Q: What does DFT-PBEsol give for neutral antisite Sc on the Au sublattice (next to 3 Au, 12 Ni and 1 Sc) in Au$_{3}$Ni$_{8}$Sc in R3m (supercell of 36 atoms)?
A: The average outward displacement of the defect's nearest neighbors is -0.001 angstrom and the displacement d$_{max}$ of the most displaced host atom is 0.075 angstrom.

Task: estimate the DFT-PBEsol result for VNbLi$_{2}$Se$_{4}$ in P$\bar{6}$m2.
Answer: cell volume per atom 17 A^3/atom

Task: estimate the HISS result for SnCuZr(11$\bar{2}$0) in P6$_{3}$mc (4.4 Å thick film).
Answer: theoretical electronic band gap 0.0 eV

Q: What does DFT-PBEsol give for Mo$_{2}$Ta$_{4}$Zr$_{2}$Si$_{3}$Ge in C2?
A: The average DOS within approximately ±0.4 eV of the Fermi level is 0.690 states/eV per atom and the formation energy referenced to the Fmm2 phases of ZrTa$_{2}$MoSi$_{2}$ and ZrTa$_{2}$MoGe$_{2}$ is 0.688 meV atom⁻¹.

Task: estimate the MS0 result for Al$_{2}$Se$_{2}$Te in I4$_{1}$md.
Answer: formation energy per atom -0.8 eV/atom

Task: estimate the optB88-vdW result for TaPO5 in P4/nmm.
Answer: theoretical electronic band gap 3.6 eV

Task: estimate the DFT-PBEsol result for a neutral vacancy on the Ga sublattice (3-fold site) in Ga$_{6}$Au$_{3}$Sr$_{2}$ in P31m (supercell of 33 atoms).
Answer: average DOS within approximately ±0.4 eV of the Fermi level 0.409 states/eV per atom

Task: estimate the DFT (r2SCAN) result for In$_{4}$MgCa$_{3}$(110) in P4/mmm (7.9 Å thick film) (remark: doubtful: the cell's symmetry or starting geometry may have kept it from a lower structure).
Answer: vertical distance between the film's topmost and bottommost nuclei 5.616 angstrom

Q: What does DFT-PBEsol give for a Bi atom occupying a Fe lattice site in Ir$_{3}$Fe in Pm$\bar{3}$m (substitution level 1/8)?
A: The unit-cell edge length a is 3.808 angstrom, the average nearest-neighbor distance at the 12-coordinate dopant site is 2.789 angstrom and the volume change per atom is 5.335 %.

Task: estimate the MS-PBEl result for an Ag atom occupying a Sr lattice site in RhScSr$_{3}$O$_{6}$ in R$\bar{3}$c (substitution level 1/12).
Answer: net spin magnetization integrated over the cell 0.999 Bohr magnetons and largest local magnetic moment (spin contribution) 0.157 Bohr magnetons

Task: estimate the hybrid DFT (HSE06) result for a Cu atom occupying a Co lattice site in Al$_{4}$CoRu$_{3}$ in P4/mmm (substitution level 1/4).
Answer: average DOS within approximately ±0.4 eV of the Fermi level 0.445 states/eV per atom

Task: estimate the HISS result for Co$_{2}$MnTa(110) in Fm$\bar{3}$m (8.3 Å thick film).
Answer: theoretical electronic band gap 0.0 eV

Q: What does SG4 give for neutral antisite Nb on the Ti sublattice in Al$_{2}$Nb$_{5}$TiC$_{4}$ in P$\bar{3}$m1 (supercell of 48 atoms)?
A: The average DOS within approximately ±0.4 eV of the Fermi level is 0.291 states/eV per atom.

Task: estimate the PET-MAD-S 1.6 (machine-learned potential) result for ZrSc$_{4}$N$_{5}$ in Immm.
Answer: G$_{VRH}$ 169.7 GPa, VRH Young's modulus 399.4 GPa, ν (Hill average) 0.177, v$_{L}$ (polycrystal) 9.348 km s⁻¹, S-wave velocity of the polycrystalline material 5.856 km s⁻¹ and θ$_{D}$ from the mean sound velocity 852.0 K

Q: What does N12 give for a Sb atom occupying a Bi lattice site in BiGaPt$_{5}$ in P4/mmm (substitution level 1/4) (remark: doubtful: it includes the strain energy of another functional's geometry)?
A: The energy of substitution is -0.9 eV.

Q: What does SCAN+rVV10 give for P substituting for N (3-fold site) in W2N3 in P63/mmc (1 in 24) (remark: doubtful: it includes the strain energy of another functional's geometry)?
A: The energy of substitution is 0.0 eV.

Task: estimate the rMGGAC result for La$_{3}$Ba in P4/mmm.
Answer: average DOS within approximately ±0.2 eV of the Fermi level 1.627 states/eV per atom and mean magnitude of the group velocity on the Fermi surface 2.723 10⁵ m/s

Task: estimate the BEEF-vdW result for CoFe$_{4}$(001) in Fmmm (9.9 Å thick film).
Answer: average DOS within approximately ±0.2 eV of the Fermi level 0.856 states/eV per atom, DOS spin polarization near E$_{F}$ -59.26 % and largest local magnetic moment (spin contribution) 2.682 Bohr magnetons

Q: What does hybrid DFT (HSE06) give for a neutral native Al interstitial in AlScN$_{2}$ in Pmc2$_{1}$ (supercell of 32 atoms) (remark: doubtful: the moment doesn't fit the electron count, so bands are partly filled on this k-mesh)?
A: The theoretical maximum gap around the Fermi energy is 2.065 eV, the theoretical HOMO-LUMO energy gap ΔE$_{HL}$ is 0.000 eV, the net spin magnetization integrated over the cell is 1.75 Bohr magnetons and the largest local magnetic moment (spin contribution) is 0.141 Bohr magnetons.

Task: estimate the r2SCAN+rVV10 result for Cu$_{2}$GeS$_{2}$Se in Imm2.
Answer: cell volume per atom 19 A^3/atom

Q: What does hybrid DFT (HSE06) give for the (010) surface of GaAl2PSb2 in Cm (6.3 Å film)?
A: The ionization energy is 5.5 eV.

Task: estimate the DFT (r2SCAN) result for CuCs$_{3}$F$_{6}$ in P$\bar{1}$.
Answer: largest local magnetic moment (spin contribution) 1.224 Bohr magnetons

Task: estimate the DFT-PBEsol result for a Si atom occupying a C lattice site in a sheet of Nb$_{2}$CSe$_{2}$ (substitution level 1/9).
Answer: electron work function 5.1 eV

Task: estimate the DFT-PBEsol result for AgMg$_{2}$BaSi(100) in I4mm (4.5 Å thick film).
Answer: electron work function 2.4 eV

Task: estimate the DFT (r2SCAN) result for the (11-20) surface of MoAlN2 in P3m1 (4.5 Å film).
Answer: average nearest-neighbor distance ⟨d$_{NN}$⟩ 1.863 angstrom, vertical distance between the film's topmost and bottommost nuclei 3.206 angstrom and shortest interatomic contact 1.815 angstrom

Q: What does PBEsol+SOC give for DyNaSe$_{2}$ in R$\bar{3}$m?
A: The average DOS within approximately ±0.2 eV of the Fermi level is 1.433 states/eV per atom, the largest local magnetic moment (spin contribution) is 4.651 Bohr magnetons and the magnitude of the largest atomic orbital magnetic moment is 2.599 Bohr magnetons.

Q: What does HISS+SOC give for Fe$_{2}$Nb$_{2}$Sc$_{2}$SiGe$_{3}$ in Cm?
A: The average DOS within approximately ±0.4 eV of the Fermi level is 0.397 states/eV per atom.

Q: What does DFT (LDA) give for neutral antisite Zn on the Ag sublattice (site 5 of 5) in SnZn$_{3}$Ag$_{12}$ in P4/mmm (supercell of 32 atoms)?
A: The average DOS within approximately ±0.4 eV of the Fermi level is 0.284 states/eV per atom.

Task: estimate the r2SCAN-L result for Au$_{2}$ScMg in Fm$\bar{3}$m (remark: doubtful: it includes the strain energy of another functional's geometry).
Answer: formation energy per atom -0.7 eV/atom

Q: What does hybrid DFT (HSE06) give for neutral antisite Se on the S sublattice (site 1 of 3) in Zn$_{3}$Hg$_{2}$S$_{3}$Se$_{2}$ in R3m (40-atom cell, μ$_{i}$ = μ$_{i}$(pure element)) (remark: doubtful: it includes the strain energy of another functional's geometry)?
A: The formation energy E$_{f}$ is 0.0 eV.

Q: What does DFT-PBEsol give for SnSr$_{2}$S$_{3}$(100) in C2/c (12.6 Å thick film)?
A: The theoretical minimum vertical band gap is 1.424 eV.

Q: What does HSE12 give for Bi substituting for Sb in Zn3SbI3 in Pm (1 in 4)?
A: The theoretical maximum gap around the Fermi energy is 1.891 eV and the theoretical HOMO-LUMO energy gap ΔE$_{HL}$ is 1.891 eV.